DFT results

Compound & Space group & System & Functional & Remark & Result \\
\hline
VW4Si3 & I4/mcm & (101) surface, 6.4 Å film & DFT-r2SCAN & - & surface energy 2.56 J m-2 \\
Ca$_3$ZnAl$_3$Ge$_2$(10$\bar{1}$0) & P$\bar{6}$2m, hexagonal & 18.1 Å slab & BEEF-vdW & - & E$_{vac}$ − E$_F$ 3.12 eV \\
FeRh$_5$Ga$_4$(1 0 1) & P4/mmm, tetragonal & 11.7 Å slab & DFT-HSE06 & doubtful: it includes the strain energy of another functional's geometry & surface energy 2.17 J m-2 \\
SnGe$_5$ & P$\bar{3}$m1, trigonal & neutral Sn interstitial (Sn$_\text{i}$), 36-site supercell, μ_Sn at the Sn-rich limit & DFT-HSE06 & doubtful: it includes the strain energy of another functional's geometry & formation energy E$_f$ 2.32 eV \\